When an In atom (neighbours O at 2.09, 2.16 and 2.17 Å; nearest metal Zn at 3.15 Å; 2.15 Å from the defect) with the most spin in its sphere at an O vacancy holding one H (charge 0; as H on metal; the missing O was bonded to 2 Ga and 1 Zn; nearest metals Zn at 2.1 Å, In at 2.1 Å, In at 2.5 Å, Ga at 3.2 Å and Ga at 3.6 Å) in amorphous multicomponent oxide with In, Ga and Zn cations in a mole ratio of 2:3:1 is calculated with LAK on r²SCAN geometries (remark: a learned potential made the glass; this form is never the stable one in HSE06), the net s spin on the atom (in its PAW sphere) is 0.195 electrons, the net p spin on the atom (in its PAW sphere) is 0.089 electrons and the net d spin on the atom (in its PAW sphere) is -0.008 electrons.
We ran DFT (PBEsol) on O solute at the Σ3 (112)[1-10] STGB in fcc Cu (areal solute density 1/0.63 nm⁻²) (remark: only its sign in r2SCAN was checked against measurements) and found that its Rice-Wang change in the work of separation per solute atom (negative if embrittling) (solute left where the cleavage finds it) is -1.32 eV.
When an O vacancy near the interface of HfO2/SiO2 on the (001) surface of Si (0.5 Å into the amorphous SiO2 from interface 2, the first interface of SiO2 with HfO2, at a site bonded to 2 Hf + 1 Si, Fermi level at the VBM of Si, against O2 molecules) is calculated with HISS (remark: one site in one model; a nearby site is lower; a lower state of another sort isn't counted; not checked against measurements), the formation energy (charge +1) is 5.68 eV.
When polar orthorhombic (Pca21) Hf0.25Zr0.75O2 with Y on 12.5% of the cation sites and compensating vacancies on 3.12% of the O sites (zero external stress, one Zr21Hf7Y4O62 SQS supercell, one domain, index 1 for the long axis and 3 for the polar axis, pointing along P relative to fluorite) is calculated with r2SCAN meta-GGA (remark: not checked against measurements; a more distorted form of the stress-free polar phase is lower), the piezoelectric constant d33 is -1.4 pm/V, the piezoelectric constant d31 is 0.9 pm/V, the piezoelectric constant d32 is -2.6 pm/V, the piezoelectric constant d15 is 2.4 pm/V, the piezoelectric constant d24 is 12.3 pm/V and the piezoelectric constant d33,f of a clamped film (along c) is -2.01 pm/V.
We ran r²SCAN+rVV10 on the ligand transfer O* + CCl4 → O-CCl3* + Cl*, which hands Cl to a top Al atom (originally bonded to 3 O) on bare α-Al2O3(0001) (1.37 nm² cell) and found that its zero-point correction to the adsorption energy before reaction is 0.02 eV.
We ran r²SCAN+rVV10 on the reaction C5H14NSi* + H2O → SiMe3(NMe2) + OH* at a full inhibitor layer of (dimethylamino)trimethylsilane (bound by SiMe3(NMe2) → SiC5H14N* + ½ H2; 2.0 per nm²) on bare W(110) (1.48 nm² cell) and found that its H-C distance at the transition state (a bond that the reaction forms) is 1.42 Å, its O-H distance at the transition state (a bond that the reaction breaks) is 1.21 Å, its C-W distance at the transition state (a bond that the reaction breaks, shorter of two) is 2.40 Å, its C-W distance at the transition state (a bond that the reaction breaks, longer of two) is 3.69 Å, its N-W distance at the transition state (a bond that the reaction breaks) is 2.46 Å and its lower bound on the transition state's imaginary frequency is 1168 cm-1.
When the gas-phase reaction SnH2(PMe3) → SnH2 + PMe3 is calculated with PBE0-D3(BJ) (remark: not checked against measurements), the bond dissociation enthalpy at 298 K is 128.0 kJ/mol and the reaction entropy at 298 K and 1 bar is 136 J/(mol K).
When the hydrogenation of hfac* by H2O* to hfacH* and OH* on Rh(111) (Hhfac: hexafluoroacetylacetone (enol), hfac: hexafluoroacetylacetonate) is calculated with optB88-vdW//rev-vdW-DF2 (remark: the same calculation in rev-vdW-DF2 missed its lab check; the saddle is mainly another motion than the bond's breaking), the activation barrier from the separately adsorbed reactants is 0.17 eV.
When a Zn atom (bonded to 4 O; 3.66 Å from the defect) at interstitial H (charge +1; as a hydroxyl; nearest metals Zn at 2.3 Å, In at 2.5 Å, Zn at 2.6 Å, In at 2.7 Å and Zn at 3.2 Å) in amorphous multicomponent oxide with In, Ga and Zn cations in a mole ratio of 1:1:2 is calculated with r2SCAN meta-GGA (remark: not checked against measurements; a learned potential made the glass; without the cell's charged background, about 0.2 eV higher per unit of positive charge; with the core hole its sign may differ), the initial-state Zn 1s binding-energy shift (relative to its element's mean in the defect-free film) is 0.13 eV and the initial-state Zn 1s binding-energy shift (relative to the same atom without the defect) is 0.04 eV.
We ran r²SCAN-D4//ωB97X-D3(BJ) on oxygen atom transfer between Co(CO)3 and N2O to give CoO(CO)3 and N2 in the gas phase (remark: the same calculation in ωB97M-V missed its lab check on transition metals' reaction enthalpies) and found that its reaction enthalpy at 298 K is -83.8 kJ/mol.
When a Zn atom (neighbours O at 1.93, 1.94 and 1.97 Å; nearest metal Ga at 3.09 Å; 1.9 Å from the defect) at an O vacancy (charge +1; the missing O was bonded to 2 Ga and 1 Zn; nearest metals Ga at 1.9 Å, Zn at 1.9 Å, Ga at 2.5 Å, Zn at 3.0 Å and Ga at 3.4 Å) in amorphous GaZnO_x (Ga/Zn = 1/1) is calculated with HSE06 on r²SCAN geometries (remark: not checked against measurements; a learned potential made the glass; the isotropic part lacks core polarization; this form is never the stable one in HSE06), the isotropic ⁶⁷Zn hyperfine coupling is 105 MHz, the principal ⁶⁷Zn hyperfine value (smallest in size) is 97.0 MHz, the principal ⁶⁷Zn hyperfine value (middle in size) is 99.0 MHz and the principal ⁶⁷Zn hyperfine value (largest in size) is 119 MHz.
We ran optB88-vdW//rev-vdW-DF2 on the bond scission of adsorbed CCN that gives C2* and N* on ruthenium (10-15) (remark: the same calculation in rev-vdW-DF2 missed its lab check) and found that its activation barrier from the adsorbed reactant is 1.50 eV.